compound; symmetry; system; functional; formation energy [eV per atom]; observed
Fe6Ge4Li; No. 166; -; DFT (r2SCAN); -0.11; -
FeInMg3N4; No. 7; -; DFT (r2SCAN); -0.56; -
Ba3O5Sn; No. 71; no spin; DFT (r2SCAN); -2.60; -
La2TbScO6; P21/c; no spin; r²SCAN+U; -3.86; -
Ni2O3; R-3; -; r²SCAN+U; -0.96; Ni2O3 (phase not stated): formation enthalpy = -489.5 kJ/mol
B3Re2Zr; No. 63; -; DFT (r2SCAN); -0.41; -
B2C6Mg; No. 64; -; DFT (r2SCAN); -0.04; -
KLaSi; No. 2; -; DFT (r2SCAN); -0.50; -
BiGaO4; No. 109; -; DFT (r2SCAN); -1.35; -
BW4; No. 44; -; DFT (r2SCAN); -0.12; -
Ac4AgGeP3; R3m; -; r²SCAN+rVV10; -1.19; -
Ag2LiO4V; No. 14; -; DFT (r2SCAN); -1.67; -
tetragonal Nb3Si; -; -; DFT (r2SCAN); -0.48; -
As4La3Sc; No. 12; -; r²SCAN+rVV10; -1.72; -
MgScZrN3; Imm2; -; DFT (r2SCAN); -1.80; -
AlInN4Sn3; No. 156; -; r²SCAN+rVV10; -0.12; -
Cr6La6O17; No. 5; -; r²SCAN+U; -3.12; -
MnCuZnP2; P21/c; -; r²SCAN+rVV10; -0.27; -
RuAu3P3; P-1; -; r²SCAN+rVV10; -0.29; -
MgMn2Zn; No. 156; -; DFT (r2SCAN); -0.02; -
B18CrHf8; No. 166; -; DFT (r2SCAN); -0.96; -
BaHfO6W; No. 2; -; DFT (r2SCAN); -3.12; -
CuFeO5Rh2; No. 194; -; r²SCAN+U; -1.10; -
C2FeHf2V3; No. 99; -; DFT (r2SCAN); -0.48; -
Ac3Fe2Ge6; No. 115; -; DFT (r2SCAN); -0.54; -
Co3F12Fe; No. 2; -; r²SCAN+U; -2.24; -
Mn4N4Ti; No. 215; -; DFT (r2SCAN); -0.60; -
Au2Ca2O3; No. 72; -; DFT (r2SCAN); -1.85; -
MoO3Sn; No. 160; -; r²SCAN+rVV10; -1.71; -
AgAsSe3; Pca21; -; r²SCAN+rVV10; -0.05; -
YSe2F; Imma; -; r²SCAN+rVV10; -2.16; -
SrAg2F4; R-3m; -; r²SCAN+rVV10; -2.42; -